Simulation summary

F at the coherent interface of Ir(111) with Ru(0001) (most stable interstitial site, one solute atom per 0.77 nm², matched at 1:1 surface cells, rotated by 0°, Ru strained by 0.5% and 0.5%) was studied in r²SCAN (remark: not checked against measurements; an idealized interface, with no sites tried inside the Ru), where its segregation energy from a substitutional site in bulk Ir (negative if bound) equals 1.49 eV.
Ir grown on Ir(111) by thermal ALD from alternating exposures to (MeCp)Ir(cod) and N2O (doses: 10 Pa for 2 s then 100 Pa for 10 s, with 5 s purges, cod: 1,5-cyclooctadiene) was studied in a mean-field microkinetic model on r2SCAN+rVV10//rev-vdW-DF2 (worse than guessing on published processes) (remark: this model missed its lab check; the model has no sink for the precursor's carbon, so any that stays limits growth; no sign that the precursor is stable), where its highest temperature of the ALD window (scanned from 50 to 400 °C) equals 400 °C.